Simulation summary

[r2SCAN+D3(BJ)-ATM+SOC] Cu5Ta (space group P4/mmm), (1 1 0) surface plane, 7.7 Å film: D(E) averaged from about 0.2 eV below to about 0.2 eV above E_F = 0.590 states/eV per atom
[r2SCAN] ScNiSn (space group Pnma), (100) surface, 13.2 Å film: D(E) averaged from about 0.2 eV below to about 0.2 eV above E_F = 0.497 states/eV per atom
[r2SCAN] Al5Co2NiRu2, (11-20) thin film, about 8 Å thick (on the ordered crystal's own axes), with Cu for the outermost Al: D(E) averaged from about 0.2 eV below to about 0.2 eV above E_F = 0.550 states/eV per atom, near-E_F spin polarization = -21.55 %, largest local spin magnetic moment μ_spin = 1.849 μ_B
[PBEsol] Al2RhRu (space group Fm-3m), (1 1 0) surface plane, 6.3 Å film (remark: doubtful): D(E) averaged from about 0.2 eV below to about 0.2 eV above E_F = 0.700 states/eV per atom
[BLYP] epsilon-Ti2N (space group P42/mnm), (001) surface, 7.5 Å film: D(E) averaged from about 0.2 eV below to about 0.2 eV above E_F = 1.048 states/eV per atom
[r2SCAN] LaSi4Sr (space group I-4m2), (1 0 0) surface plane, 6.6 Å film: D(E) averaged from about 0.2 eV below to about 0.2 eV above E_F = 0.389 states/eV per atom
[PBEsol] Heusler ErPd2Sn: D(E) averaged from about 0.2 eV below to about 0.2 eV above E_F = 2.290 states/eV per atom, average electron speed at the Fermi level = 1.439 10⁵ m/s, near-E_F spin polarization = -80.56 %, largest local spin magnetic moment μ_spin = 2.604 μ_B [experimental value: ordered moment 5.7 μB (L2_1 (Heusler), for Er)]
[LDA] NiSiZr (space group P4/nmm), (0 0 1) surface plane, 6.3 Å film: D(E) averaged from about 0.2 eV below to about 0.2 eV above E_F = 0.510 states/eV per atom
[PBEsol] ScCrO4 (space group I41/amd), (110) surface, 7.2 Å film: D(E) averaged from about 0.2 eV below to about 0.2 eV above E_F = 0.520 states/eV per atom, near-E_F spin polarization = 95.47 %, largest local spin magnetic moment μ_spin = 1.324 μ_B
[GAM] Co2NiW, (100) thin film, about 9 Å thick ({110} on the underlying tetragonal axes), with Ir for the outermost Co: D(E) averaged from about 0.2 eV below to about 0.2 eV above E_F = 1.015 states/eV per atom
[r2SCAN] CoIr5Rh4 (space group P4/mmm): D(E) averaged from about 0.2 eV below to about 0.2 eV above E_F = 1.112 states/eV per atom, near-E_F spin polarization = -2.95 %, largest local spin magnetic moment μ_spin = 1.926 μ_B
[WC] AuY3Zn2 (space group P4/mmm): D(E) averaged from about 0.2 eV below to about 0.2 eV above E_F = 0.827 states/eV per atom